quartz-type BAsO4 [P3121] by HSE06@PBE -> calculated min. direct gap 6.565 eV
SrTaNO2 [Pmm2] by HSE06+D3(BJ) (remark: doubtful: the step to a band edge, which was taken from another method's bands, may not hold here) -> calculated min. direct gap 1.955 eV; vs measured: SrTaNO2 (I4/mcm): optical gap 2.1 eV (powder, diffuse reflectance onset)